At the r²SCAN level, trigonal VTcAl (P-3m1) shows a ΔHf of -0.34 eV atom⁻¹.
At the r²SCAN level, rhombohedral Ag6(TeO6)(O2) (R-3) shows a volume of 13.9 Å^3/atom.
According to r²SCAN, a (10-1)-oriented surface of monoclinic Sc5S6 (C2/m) has a work function of 3.19 eV.
According to BSE on r²SCAN, orthorhombic CCl2F2 (Fdd2) has a C K-edge XLD of 20.70 Mb and an energy of the first C K-edge peak below the conduction band minimum (BSE) of 5.4 eV.
According to r²SCAN+rVV10, a (010)-oriented surface of orthorhombic Cd3TeSe2 (Fdd2) has an ionisation energy of 5.82 eV.
According to r²SCAN, a (121)-oriented surface of tetragonal Mg3Ta2O8 (I4_1/a) has a surface energy γ of 1.01 J/m^2.
At the r²SCAN level, tetragonal MnCoAl2 (P4/mmm) shows a magnetic moment per atom of 0.64 μ_B/atom.
According to DD-r²SCANH with spin-orbit coupling, trigonal K2Ga2Sb2O7 (P-3m1) has a calculated Eg of 5.82 eV.
At the r²SCAN with the gap of G0W0@r²SCAN, with independent particles level, monoclinic LiCaMgSiN3 (C2/m) (gap: G0W0, wavelength: 193, period: 100, width: 30, height: 150) shows an optical constant n of the film at a wavelength of 193 nm of 2.73 and an imaginary refractive index k of the film at 193 nm of 0.52.
At the GGA-PBEsol level, rock-salt YAs (Fm-3m) shows a ρ(300 K) for 8 nm × 8 nm wire of 70.1 μΩ·cm.
According to r²SCAN with the gap of HSE06, with independent particles, tetragonal Be2GeSiN4 (I-4) has an imaginary refractive index k of the film at 193 nm of 0.17 and an optical constant n of the film at a wavelength of 193 nm of 2.66.
According to r²SCAN, hexagonal Ni7B3 (P6_3mc) has a shear modulus of 74 GPa and a Young's modulus of 202 GPa.
At the HSE level, double perovskite Sr2GdRuO6 shows a calculated direct band gap of 2.51 eV.
At the vdW-DF-cx level, orthorhombic HfBi (Cmcm) shows a volume of 24.0 Å^3/atom.
According to r²SCAN, tetragonal Ag2InAlSe4 (I-4) has a calculated direct band gap of 1.05 eV.
At the r²SCAN level, orthorhombic TiNb4In (Cmmm) shows a calculated Eg of 0.00 eV.
According to r²SCAN, La3HfPd12 (P4/mmm) has a volume of 17.8 Å^3/atom.
According to G0W0@HSE06, rhombohedral SrNi4O8 (R-3m) (start: HSE06) has a QP energy gap Eg from HSE06-based G0W0 of 2.17 eV, a smallest same-spin direct gap from G0W0 on top of HSE06 of 2.17 eV, an exchange splitting of the conduction band minimum from G0W0 on top of HSE06 of 0.00 eV and an exchange splitting of the valence band maximum from G0W0 on top of HSE06 of 0.00 eV.
According to r²SCAN+rVV10, a (131)-oriented surface of orthorhombic RbCuBr2 (Cmcm) has a surface energy γ of 0.26 J/m^2.
At the r²SCAN level, a (10-14)-oriented surface of hexagonal CaGaGe (P6_3/mmc) shows a work function of 3.85 eV.
According to r²SCAN, Cu3AsSe3S (Cm) has a compression modulus of 71 GPa.
At the GGA-PBEsol level, orthorhombic Ti6ON2 (Pnnm) shows an electron-phonon resistivity at 300 K of 29.0 μΩ·cm.
At the HSE level, monoclinic Mo2SiO8 (P2/c) shows a 300 K lattice thermal conductivity (LTC) along a from the Peierls–Boltzmann equation using HSE06 of 8.24 W/(m K), a BTE-calculated LTC along the b axis at room temperature using HSE06 of 7.11 W/(m K), a HSE06 lattice thermal conductivity κ_lat in the c direction at room temperature from the phonon Boltzmann equation of 10.87 W/(m K), a mean free path above which phonons carry half of the heat at room temperature (Boltzmann transport, HSE06) of 50.0 nm, a HSE06-BTE average κ_lat at room temperature with no isotope scattering of 8.48 W/(m K) and a relative contribution of four-phonon processes to the scattering of heat-carrying modes at room temperature, from the Boltzmann transport equation with HSE06 of 3.2 %.
According to r²SCAN+rVV10, a (10-12)-oriented surface of hexagonal Ba3(BO3)As (P6_3/mmc) has a surface energy γ of 0.80 J/m^2.
At the r²SCAN level, orthorhombic Ba2ZnF6 (Cmce) shows a calculated direct band gap of 5.77 eV.
According to r²SCAN, alpha-quartz-type BAsO4 has a magnetic moment per atom of 0.00 μ_B/atom.
According to r²SCAN+rVV10, a (010)-oriented surface of monoclinic LiScW2O8 (C2/c) has a surface energy γ of 0.75 J/m^2.
At the r²SCAN level, a (131)-oriented surface of orthorhombic BaCuSn2 (Cmcm) shows a surface energy γ of 0.58 J/m^2.
According to r²SCAN, orthorhombic Ru3AlSi2 (Pmma) has a calculated Eg of 0.00 eV.
According to strained cells' levels (r²SCAN, without spin-orbit coupling), Bi2TeS2 (R-3m) has a hole deformation potential of 3.8 eV.
According to r²SCAN+U, trigonal ZnMnTeO6 (P-31c) has a ΔHf of -1.53 eV atom⁻¹.
At the HSE06+D3 level, LaCuOS (P4/nmm) shows a ΔHf of -2.29 eV atom⁻¹.